Calculated properties

Substitutional K (KC) in diamond (carbon) was studied in DFT-r2SCAN (remark: this charge state isn't settled), where its distance from the K atom to its nearest neighbour, C (charge +2) equals 1.97 Å and its displacement of the K atom from the lattice site (charge +2) equals 0.13 Å.